hybrid DFT (HSE06) predicts that Ag3In4SnSr2 (No. 115) has an electronic DOS in a window of about ±0.4 eV centered on the Fermi energy of 0.347 states/eV per atom.
DFT-PBEsol gives a neutral vacant Ti site (VTi) (8-fold site) in MnRh2Ti3 (No. 123) (supercell of 24 atoms) an electronic DOS in a window of about ±0.4 eV centered on the Fermi energy of 0.518 states/eV per atom.
r2SCAN+SOC gives SrCa3Pt2Pd (R3m) an electronic DOS in a window of about ±0.4 eV centered on the Fermi energy of 0.299 states/eV per atom and a ΔH_mix relative to Ca4Pt2Pd (R-3m) and Sr4Pt2Pd (R-3m) of 3.610 meV atom⁻¹.
DFT-PBEsol gives a neutral Te-on-Bi antisite defect (TeBi) in BiOS2Te (No. 129) (supercell of 40 atoms) an electronic DOS in a window of about ±0.4 eV centered on the Fermi energy of 0.180 states/eV per atom.